Simulation summary

compound, space group, system, experiment, functional, result
AsAl3N2P2, P3m1, -, -, OFR2, energy of formation -0.50 eV per atom
WMo₃N₄, C2/m, -, -, PBEsol, density of states within about 0.2 eV of the Fermi level 0.441 states/eV per atom
AlB₂N₂As, Fmm2, -, -, RPA@r2SCAN, energy of formation -0.53 eV per atom
GdFeO3-type LaTiO₃, -, "ε_[001] = +1.6%, uniaxial", "unstrained LaTiO3 (orthorhombic perovskite, Pbnm, Pnma): band gap = 0.2 eV", TM, computed band gap 0.00 eV
Mg₂RuH₆, Fm3̄m, under an applied pressure of 6 GPa, -, PBEsol+DMFT, largest lasting moment of a d shell in the paramagnet 0.024 μB; largest instantaneous moment of a d shell 1.192 μB
Ir₁₂Co₂Ni, I4/m, -, -, PBEsol, volume 13.4 Å³ per atom
Co₇RhNi₂, P3m1, -, -, MVS, net moment 1.51 μB per atom
WC2, R-3m, on the lattice of WB2, -, PBEsol, density of states within about 0.2 eV of the Fermi level 0.342 states/eV per atom; mean Fermi velocity 7.413 10⁵ m/s